r²SCAN+rVV10 predicts that the ligand transfer F* + SiCl2(CH3)2 → Cl* + SiFCl(CH3)2, which hands Cl to a top Si atom (originally bonded to 3 N and 1 F) on β-Si3N4(0001) surface terminated with 6.0 F and 6.0 NH per nm² (lateral cell area of 1.50 nm²) has a zero-point energy contribution to the activation energy from the adsorbed state of 0.00 eV, a ZPVE correction to the saddle-point energy relative to isolated reactants of 0.02 eV, a zero-point energy change upon adsorption prior to reaction of 0.02 eV and a ΔE_ZPE for the reaction, from isolated reactants to isolated products of -0.01 eV. r²SCAN+rVV10 gives the reaction CH3* + H* → CH4(g) (recombinative desorption) at two neighbouring rebonded atoms at a step's foot (Si-CH3 and Ge-H) on H-covered Si(001)-(2×1) with rebonded SB step edges, apart from the reacting sites (4.73 nm² slab cell) a ZPE correction to Ea of -0.11 eV. r²SCAN+rVV10 predicts that the etch step (*Si)Si(OH)3 + HF(g) → *SiH + SiF(OH)3(g) (HF breaking the last Si-Si back bond; once the site has reacted with 2 H2O) on Si(110), with one H on each top Si atom (1.25 nm² cell) has a zero-point contribution to the activation barrier measured from the adsorbed reactant of -0.08 eV, a ΔE_ZPE of the transition state vs. separated reactants of 0.01 eV and a zero-point energy term in the adsorption energy of the pre-reaction complex of 0.09 eV. r²SCAN+rVV10 predicts that the reaction AlCl3(g) + H* → AlCl2* + HCl(g) (exchange with a surface group; the molecule's Cl atom bonds to the surface group's H atom, and the rest of the molecule stays on the surface) at a surface N atom on H-covered InN(000-1) surface (0.75 ML H coverage, 1.30 nm² surface cell) has a ZPE contribution to the surface reaction barrier Ea, referenced to the adsorbed reactant of -0.14 eV, a ΔE_ZPE of the TS with respect to the separated reactants of -0.10 eV, a ZPE shift of the initial-state adsorption energy (before reaction) of 0.04 eV and a change in zero-point energy from the separated reactants to the separated products of -0.13 eV. r²SCAN+rVV10 predicts that the reaction O-Zr(C5H5)(NMe2)2* + H2O → O-Zr(C5H5)(NMe2)(OH)* + HNMe2 (co-reactant's ligand exchange; following O-H* + ZrCp(NMe2)3 → O-Zr(C5H5)(NMe2)2* + HNMe2; the grafted Zr is bonded to two O of the surface) on hydroxylated monoclinic HfO2(-111), with 2.3 terminal OH and 2.3 bridging OH per nm² (1.31 nm² cell) has a ZPE contribution to the surface reaction barrier Ea, referenced to the adsorbed reactant of -0.08 eV, a ΔE_ZPE of the TS with respect to the separated reactants of 0.05 eV, a ZPE shift of the initial-state adsorption energy (before reaction) of 0.13 eV and a change in zero-point energy from the separated reactants to the separated products of 0.05 eV. r²SCAN+rVV10 predicts that the etch step (*O)3SiF + HF(g) + NH3(g) → (*O)2SiF2 + *OH + NH3(g) (HF breaking the Si-O back bond, with NH3 as the proton's relay) on F/α-cristobalite SiO2(101) at a coverage of 4.9 nm⁻² (periodic slab with a lateral area of 1.63 nm²) (remark: the saddle covers only a later part of the step) has a zero-point contribution to the activation barrier measured from the adsorbed reactant of 0.07 eV and a ΔE_ZPE of the transition state vs. separated reactants of 0.23 eV. r²SCAN+rVV10 predicts that the reaction O-H* + WF6 → O-WF5* + HF (first ligand exchange) on 4H-SiC(0001) with one OH on each top Si atom (0.98 nm² slab cell) (remark: on the hexagonally stacked one of this polytype's two terraces) has a ZPE contribution to the surface reaction barrier Ea, referenced to the adsorbed reactant of -0.06 eV, a ΔE_ZPE of the TS with respect to the separated reactants of -0.05 eV and a change in zero-point energy from the separated reactants to the separated products of -0.08 eV. r²SCAN+rVV10 gives the reaction AsH2C(CH3)3(g) + CH3* → AsHC(CH3)3* + CH4(g) (exchange with a surface group; the molecule's H atom bonds to the surface group's C atom, and the rest of the molecule stays on the surface) at a surface In atom on otherwise clean InAs(110) (a neighbouring As bears H, 1.57 nm² cell) a ZPE contribution to the surface reaction barrier Ea, referenced to the adsorbed reactant of -0.08 eV, a ΔE_ZPE of the TS with respect to the separated reactants of -0.06 eV, a ZPE shift of the initial-state adsorption energy (before reaction) of 0.01 eV and a change in zero-point energy from the separated reactants to the separated products of 0.04 eV.